First-principles data

Compound, Space group, System, Functional, Calculated VBM–CBM gap [eV]
CaK₂I₄, C2/m, using the CaTl₂I₄ cell parameters, GW (G0W0@r²SCAN), 6.18
GdAgOSe, P4/nmm, -, PBEsol+SOC, 0.87
Fe2Al3Ga, Fd-3m, -, HISS, 0.00
GeTiO₃, P4mm, -, HSE06, 2.88